Computed values

We ran vdW-DF2 on MnFe2Pt2Ni5 [No. 99] and found that its net magnetic moment is 1.22 μB per atom.